Simulation summary

At the HSE06 hybrid DFT level, V_O + N near the interface of a-HfO2 on a-SiO2 (5.5 Å deep in a-HfO2, measured from interface 1) (remark: one site in one model; this method missed its lab check) shows an isotropic O-17 hyperfine coupling constant of the atom with the largest spin density, charge state +2 of -42.9 MHz.

According to HSE06 hybrid DFT, an undercoordinated Si site (three C neighbors, one dangling bond) to which O has been added near the boundary between SiO2 and the polar planes of 4H-SiC (model 3) (d = 0.7 Å into 4H-SiC, interface 1: SiO2/Si-face 4H-SiC(0001)) (remark: one site in one model; this method missed its lab check) has an isotropic O-17 hyperfine coupling constant of the atom with the largest spin density, charge state 0 of -34.7 MHz.

According to HSE06 hybrid DFT, interstitial O near the interface of amorphous HfO2 on amorphous InGaZn4O7 (0.1 Å into the amorphous HfO2 from interface 2, bonded to 1 O at charge +2, bonded to 2 Hf + 1 In at charge -2) (remark: one site in one model; this method missed its lab check) has an isotropic O-17 hyperfine coupling constant of the atom with the largest spin density, charge state +1 of -48.1 MHz.

At the HSE06 hybrid DFT level, Mg-on-In substitutional defect near the amorphous HfO2/amorphous In3GaZn2O8 heterointerface (a-In3GaZn2O8 side, 1.1 Å from interface 2, site with 6 O nearest neighbors) (remark: one site in one model; this method missed its lab check) shows an isotropic O-17 hyperfine coupling constant of the atom with the largest spin density, charge state 0 of -50.8 MHz.

According to HSE06 hybrid DFT, In on Si's site near the interface of amorphous SiO2 on amorphous InGaZnO4 (0.9 Å into the amorphous SiO2 from interface 2, at a site bonded to 4 O) (remark: one site in one model; this method missed its lab check) has an isotropic O-17 hyperfine coupling constant of the atom with the largest spin density, charge state 0 of -52.6 MHz.

According to HSE06 hybrid DFT, V_In–2H complex near the interface of a-HfO2 on a-In2O3 (3.0 Å deep in a-In2O3, measured from interface 1) (remark: one site in one model; a broken-symmetry spin state; this method missed its lab check) has an isotropic O-17 hyperfine coupling constant of the atom with the largest spin density, charge state +4 of -78.2 MHz.

According to HSE06 hybrid DFT, Zn on Hf's site near the interface of amorphous HfO2 on amorphous InGa3Zn2O8 (0.1 Å into the amorphous InGa3Zn2O8 from interface 1, at a site bonded to 6 O) (remark: one site in one model; this method missed its lab check) has an isotropic O-17 hyperfine coupling constant of the atom with the largest spin density, charge state -1 of -48.4 MHz.